Calculated properties

β-Si3N4(0001) surface with 6.0 NH2 and 6.0 NH groups per nm², surface N atom (bonded to 2 H and Si, and to Si of the adsorbate; donating 2 H bonds to N; 0.1 Å below the adsorbate-free surface's top heavy atom) beside intact adsorbed Si2Cl6, surface coverage 0.67 nm⁻² by PBEsol ΔSCF on r²SCAN+rVV10 geometries (remark: its lab check passed, but had no case like this) → BE(N 1s) relative to E_vac of the surface prior to adsorption (single-line experimental calibration) 403.17 eV, ΔBE(N 1s) vs. the substrate peak 2.62 eV
indium gallium oxide (amorphous, 3 In per 1 Ga), O atom (bonded to 4 In; 3.02 Å from the defect) at an O vacancy holding two H (charge +2; as one H on metal and a hydroxyl; the missing O was bonded to 3 In; nearest metals In at 1.8 Å, In at 2.2 Å, In at 2.3 Å, In at 3.7 Å and In at 3.7 Å) by LAK on r²SCAN geometries (remark: such values missed their lab check; a learned potential made the glass) → ¹⁷O quadrupole coupling constant (C_Q) -1.84 MHz
melt-quenched amorphous InGaZnO4 (quench rate 270 K/ps), Zn atom (bonded to 4 O; 3.88 Å from the defect) at interstitial H (charge -1; as a hydroxyl; nearest metals Ga at 2.3 Å, Ga at 2.6 Å, In at 2.9 Å, Ga at 2.9 Å and Zn at 3.0 Å) by LAK on r²SCAN geometries (remark: such values missed their lab check; a learned potential made the glass; metals trap two of the electrons, and in HSE06 such forms are almost never as stable as charge +1; includes a lasting rearrangement of the glass) → QCC C_Q for Zn-67 -8.6 MHz
diamond cubic silicon, Ga-Na pair (Ga_Si–Na_i), charge state 0 by r2SCAN meta-GGA (remark: such values missed their lab check; one k-point can split like atoms by about 0.3 eV; the frozen core may make Si's shifts 10 to 20% too large) → initial-state Si 2p core-level shift (CLS) in binding energy vs. pristine bulk, mean over 3 atoms 2.3 Å from the defect centre -0.27 eV, initial-state Si 2p core-level shift (CLS) in binding energy vs. pristine bulk, mean over 3 atoms 3.2 Å from the defect centre 0.20 eV, ΔEB(Si 2p) w.r.t. perfect bulk (initial-state approx., 1 atom, 3.6 Å from defect center) -0.38 eV, initial-state Si 2p core-level shift (CLS) in binding energy vs. pristine bulk, mean over 3 atoms 3.7 Å from the defect centre 0.17 eV, ΔEB(Si 2p) w.r.t. perfect bulk (initial-state approx., 1 atom, 4.0 Å from defect center) -0.07 eV, initial-state Si 2p core-level shift (CLS) in binding energy vs. pristine bulk, mean over 3 atoms 4.8 Å from the defect centre -0.10 eV
fluorinated silica glass (SiOF) at 7 at.% F (simulated as Si36F8O68), one NH3 molecule, most stable site in a single supercell, center 2.38 Å from the nearest unperturbed host atom, shortest guest–host distance d(N–Si) = 2.05 Å, static by r²SCAN+rVV10 (remark: the glass is a bond-switching model) → largest harmonic wavenumber of the guest species with the host immobilized 3520 1/cm, 2nd highest harmonic vibrational wavenumber of the guest in the rigid glass 3500 1/cm, 3rd largest harmonic wavenumber of the guest species with the host immobilized 3400 1/cm, ω_harm of the guest (4th highest mode, fixed host) 1640 1/cm, ω_harm of the guest (5th highest mode, fixed host) 1620 1/cm, ω_harm of the guest (6th highest mode, fixed host) 1300 1/cm
intermediate species in the vapor-phase ligand exchange of TiF4 with AlH3 producing TiHF3 and AlH2F, singlet state, old and new bonds both present by PBE0-D3(BJ)//ωB97X-D3(BJ) (remark: not checked against measurements) → enthalpy change from the free reactants at 298 K -87.5 kJ/mol
zinc blende AlN doped with 25% B on the cation sites, fully relaxed Al36B12N48 supercell, one special quasi-random structure by r2SCAN meta-GGA (remark: not checked against measurements) → ΔE relative to wurtzite 44.6 meV per formula unit
wurtzite gallium(III) nitride, Gd at the Ga position by r2SCAN meta-GGA → Q_Bader(Gd), q = 0 1.88 e
the gas-phase dissociative ionization e⁻ + Mg(allyl)2 → Mg(allyl) + allyl⁺ + 2 e⁻ by B2GP-PLYP-D3(BJ)//ωB97X-D3(BJ) (remark: not checked against measurements) → thermochemical threshold at 0 K 10.16 eV
the gas-phase dissociative ionization e⁻ + MeOCH2CH2OMe → CH3OCH2CH2OCH2⁺ (rearranged) + H + 2 e⁻, parent molecule: 1,2-dimethoxyethane by CCSD(T)//ωB97X-D3(BJ) → thermochemical threshold at 0 K 10.24 eV
Al(NMe2)3 adsorbed on bare monoclinic HfO2(-111), coverage 0.76 per nm², intact by rev-vdW-DF2//r²SCAN+rVV10 (remark: not checked against measurements; counts from the monomer, though the vapour can be largely dimers) → adsorption energy, defined as E(adsorbate/surface) − E(surface) − E(free adsorbate) -3.69 eV
additional silver atom in the amorphous Na2Si2O5 matrix, electron chemical potential at midgap by PBEsol on r²SCAN geometries (remark: not checked against measurements; a learned potential made the glass) → thermodynamically stable charge state 1 e
Ta (bcc) Sigma 13 (320)[001] STGB by r2SCAN meta-GGA (remark: not checked against measurements) → work of separation relative to the crystal's relaxed free surfaces 4.12 J/m², Griffith work of fracture of the perfect crystal on the boundary planes 5.38 J/m²
indium gallium oxide (amorphous, 1 In per 2 Ga), O atom (bonded to 1 In and 2 Ga; 3.36 Å from the defect) (the higher in coupling of 2 such) at an O vacancy (charge 0; the missing O was bonded to 1 In and 2 Ga; nearest metals Ga at 1.6 Å, Ga at 1.7 Å, In at 2.2 Å, In at 3.3 Å and Ga at 3.5 Å) by r2SCAN meta-GGA (remark: such values missed their lab check; a learned potential made the glass) → ¹⁷O quadrupole coupling constant (C_Q) 4.85 MHz, quadrupolar asymmetry 0.53
a-InGaZnO (In:Ga:Zn = 3:1:1), O atom (bonded to 2 In and 1 Ga; to 3 In and 1 Ga without the defect; 2.03 Å from the defect) at an O vacancy (charge +2; the missing O was bonded to 2 In and 1 Ga; nearest metals Ga at 1.9 Å, In at 2.2 Å, In at 2.2 Å, In at 3.4 Å and In at 3.8 Å) by HSE06 on r²SCAN geometries (remark: such values missed their lab check; a learned potential made the glass; includes a lasting rearrangement of the glass) → ¹⁷O quadrupole coupling constant (C_Q) 4.72 MHz
SiOCN glass (H atomic fraction 11%, model stoichiometry Si40O40N18C10H14), reaction Si-N + H2 → Si-H + H-N of one molecule with one Si-N bond, at a representative 1.77 Å Si–N bond, attacked Si coordinated by 1 O, 2 N and 1 C, leaving N by 3 Si at 107° and 122° to the bond by transition-state theory on r²SCAN+rVV10 (remark: not checked against measurements; the glass is a bond-switching model; may be several orders of magnitude too high; the attacked bond doesn't fully break; no tunnelling or back reaction) → log10 of the reaction rate constant k in s⁻¹ at 25 °C, starting from the molecular precursor state beside the bond -6.2, log10 per-bond rate (s⁻¹, equilibrated with 1 bar of gas, 25 °C) -37.1
NH3-adsorbed hydroxylated bixbyite Y2O3 (111) surface, 3.1 bridging OH groups/nm², intact molecule, surface coverage 0.52 nm^-2 by RPBE-D3//r²SCAN+rVV10 (remark: not checked against measurements; a bond of the surface opens) → adsorption energy, defined as E(adsorbate/surface) − E(surface) − E(free adsorbate) -0.77 eV
a Si dangling bond (backed by two Si and one Ge) with added Cl near the interface of HfO2/SiO2 on Si0.75Ge0.25(001) strained to Si, 0.5 Å into the Si0.75Ge0.25 from interface 1, the upper (001) face of Si0.75Ge0.25 against SiO2 by HSE06 hybrid DFT (remark: one site in one model) → net spin polarization N↑ − N↓ in charge state 0 0.00 μ_B, d(Cl–Si), shortest bond of the Cl atom, q = 0 2.068 Å, q_IAO(Cl), charge state 0 -0.28 e
the gas-phase dissociative electron attachment e⁻ + CuCl → Cu⁻ + Cl by B2GP-PLYP-D3(BJ)//ωB97X-D3(BJ) (remark: not checked against measurements) → thermochemical threshold at 0 K 2.58 eV
gaseous Rh(Me-amd)(C2H4)2, name: (N,N'-dimethylacetamidinato)bis(ethylene)rhodium by ωB97M-V//ωB97X-D3(BJ) → energy of the relaxed cation relative to the cation at the neutral geometry -0.48 eV
N dangling bond (backed by two Al and one Ga) with added H near the interface of SiO2 on the polar faces of Al0.25Ga0.75N, 1.0 Å inside Al0.25Ga0.75N from interface 2, SiO2/Al0.25Ga0.75N on the (000-1) N face by r2SCAN meta-GGA (remark: one site in one model; a lower structure may be missing; not checked against measurements) → passivation reaction energy Er (products minus reactants) using H2 molecules as the reference, with the Fermi level halfway between the Al0.25Ga0.75N band edges -2.25 eV
molecular N2 at an interstitial site in a-Ga-Zn-O (Ga:Zn atomic ratio 1:2), EF = E_CBM, with respect to N2(g), site bordering a void, geometry at charge 0: N2 molecule, one N with d(N–Zn) = 2.50 Å, the other without metal bonds by HSE06 hybrid DFT (remark: a learned potential made the glass; not checked against measurements; without dispersion; one site in one model) → formation energy at charge 0 0.44 eV
TiNi2Cu (space group Pmmn), with the a axis shorter than b by LAK (remark: not checked against measurements) → ballistic conductance per unit area across the (001) plane 0.440 ×10¹⁵ S/m², ballistic conductance per unit area across the (100) plane 0.774 ×10¹⁵ S/m², ballistic conductance per unit area across the (010) plane 0.725 ×10¹⁵ S/m², ballistic conductance per unit area across the (110) plane 0.703 ×10¹⁵ S/m², ballistic conductance per unit area across the (101) plane 0.625 ×10¹⁵ S/m², ballistic conductance per unit area across the (011) plane 0.551 ×10¹⁵ S/m²
reaction Ru(cymene)(chd)(g) + 32 N2O(g) → Ru(s) + 16 CO2(g) + 11 H2(g) + 32 N2(g), chd: 1,3-cyclohexadiene, cymene: p-cymene by RPBE//rev-vdW-DF2 (remark: this method missed its lab check, putting depositions too far uphill) → ZPE-uncorrected reaction energy (electronic energies only) -74.21 eV, thermodynamic driving force as ΔG of reaction at 200 °C, each gas at 1 bar -95.07 eV, thermodynamic driving force as ΔG of reaction at 300 °C, each gas at 1 bar -98.70 eV, thermodynamic driving force as ΔG of reaction at 400 °C, each gas at 1 bar -102.42 eV